Calculated properties

## MgCu4In [#216]
linear response in r2SCAN results
electron-phonon mass enhancement parameter λ: 0.37

## pyrochlore Lu2Ge2O7 [#227], temperature: 300, mass of: Ge, mass: 118.7
Boltzmann equation in r2SCAN, with Ge's mass set to 118.7 results
relative coherence contribution to the lattice thermal conductivity at room temperature (BTE, r2SCAN, one element's mass changed): 14.76 %
Γ_4ph/Γ_total of heat-carrying phonons at room temperature (r2SCAN, BTE, mass of one element changed): 17.0 %
mean free path Λ50 at which the normalized cumulative κ_lat reaches 0.5 (r²SCAN BTE, one element's mass modified, T = 300 K): 28.2 nm
κph,a (300 K, r2SCAN BTE, modified mass for one atomic species): 4.42 W/mK
r2SCAN lattice thermal conductivity κ_lat in the b direction at room temperature from the Boltzmann transport equation with one element's mass altered: 4.42 W/mK
c-axis lattice thermal conductivity at room temperature from the Boltzmann transport equation in r2SCAN with the atomic mass of one element altered: 4.42 W/mK